DFT results

According to hybrid DFT (HSE06), Li₃Cs₂Br₅(010) (C2/m, no. 12) (4.3 Å thick film) has a calculated direct band gap of 5.669 eV. According to DFT (r2SCAN), In₄Cu₄Pb₃Mg₃ (C2/m, no. 12) has a calculated energy band gap of 0.0 eV. At the DFT (r2SCAN) level, a bromine-for-sulfur substitution in Zn₂CdSTe₂ (Imm2, no. 44) (sublattice concentration 1/5) shows a lattice constant a of 4.315 angstrom, a lattice constant b of 4.325 angstrom, a c lattice constant of 18.16 angstrom, a ⟨d⟩ from the doped site to its 4 NNs of 2.877 angstrom and an atomic volume change ΔΩ/Ω_0 of 3.188 %. At the DFT (r2SCAN) level, ZrHfN(112̄0) (P3m1, no. 156) (11.3 Å thick film) shows an average distance from each atom to its closest neighbor of 2.180 angstrom, an extent of the slab's atomic coordinates along the surface normal of 9.752 angstrom and a shortest nearest-neighbor distance of 2.065 angstrom. At the DFT (r2SCAN) level, the neutral selenium vacancy (site 2 of 3) in Ga₂ZnSSe₃ (P1, no. 1) (35-site supercell) shows a mean radial displacement of the defect's first coordination shell (positive outward) of -0.131 angstrom and a maximum atomic displacement in the host lattice of 0.600 angstrom. At the HSEsol level, VTi₃CN₃(112̄0) (R3m, no. 160) (7.4 Å thick film) shows an electronic density of states near the Fermi level (within about 0.2 eV) of 0.305 states/eV per atom. According to PET-OMAD-S (machine-learned potential), the neutral zinc vacancy (next to 7 Pt, 1 Rh and 4 Zn) in Zn₆Pt₅Rh (P2/m, no. 10) (24 atoms per supercell, pure elements as reference) has an E_f of 2.2 eV. At the HISS level, the neutral fluorine vacancy (next to 2 Cu) in HgCuF₅ (P1̄, no. 2) (28-site supercell) (remark: doubtful) shows a calculated largest E_g near the Fermi energy of 2.041 eV. At the PET-OMat-S (machine-learned potential) level, Pd3PtS8 (C2/m) shows an average volume per atom of 18 Å3/atom. According to MS1, NaKRbSb(101̄0) (P3̄m1, no. 164) (14.6 Å thick film) (remark: doubtful: it includes the strain energy of another functional's geometry) has a surface energy σ of 0.5 J/m2. At the DFT-LDA level, AlCaSiN₃ (P2₁, no. 4) (remark: doubtful: it includes the strain energy of another functional's geometry) shows a formation energy from the elements of -1.7 eV/atom. According to DFT (PBEsol), a neutral V vacancy in V2Al3 (C2/m) (30-atom cell, V-rich) has an E_f of 2.0 eV.